DFT results

* Cd3ZnS4 (P-43m): DFT-PBEsol density 4.731 g/cm³, mean distance to the nearest neighbour 2.408 Å, lattice constant a 5.712 Å, mean distance from S to its 4 nearest neighbours 2.476 Å
* YTh3 (Pm-3m): PET-MAD-S 1.6 (machine-learned potential) energy of formation 0.0 eV/atom
* LiCaP (P-62m): DFT (LDA) computed smallest direct gap 1.229 eV
* TiNbCN (P4/mmm), neutral N vacancy, 32-atom cell: DFT (r2SCAN) density of states within about 0.4 eV of the Fermi level 0.388 states/eV per atom
* ordered Hf0.75Ti0.25O2 (I-42m): PET-MAD-S 1.6 (machine-learned potential) energy of mixing from HfO2 and TiO2 in the P42/nmc structure -37.41 meV/atom
* YSc2AlN4 (Cmmm): DFT-PBE (remark: doubtful: the gap is so narrow that the bands may be inverted) hole mass (harmonic mean over directions) 0.354 m_e
* Li4BaN2 (I4_1/amd): DFT-PBE (remark: doubtful) mean electronic relative permittivity 7.183
* TiPtNi2Si4 (Pm): PW91 density of states within about 0.4 eV of the Fermi level 0.559 states/eV per atom
* TaMoS2Se2 (P-6m2), P replacing S, 1 in 8: PBE+D3(BJ) substitution energy 1.5 eV
* MnFeB8 (P2/m), (110) facet, 5.0 Å film: DFT (LDA) work function 5.4 eV
* LiScTe4 (P2_1/c), (001) facet, 7.0 Å film: DFT-PBE electron affinity 4.2 eV
* InAl4P3As2 (R3m): DFT-PBE elastic constant C13 36.30 GPa, elastic constant C33 142.3 GPa, elastic constant C44 35.25 GPa, Poisson's ratio (Hill average) 0.262, Vickers hardness (empirical estimate) 6.066 GPa, longitudinal speed of sound in a polycrystal 6.087 km/s
* K2PtF6 (P-3m1), (10-10) facet, 10.2 Å film: DFT-PBE computed smallest direct gap 2.527 eV
* GaAlNP (R3m), (11-20) facet, 3.5 Å film: PBE+D3(BJ) electron affinity 3.2 eV
* Na2O (Fm-3m), (111) facet, 9.6 Å film: DFT (LDA) (remark: doubtful: it includes the strain energy of another functional's geometry) surface energy 0.5 J/m2
* TiPBr, neutral Br vacancy in a sheet, 36-atom cell: DFT (r2SCAN) largest spin moment on one atom 0.089 μB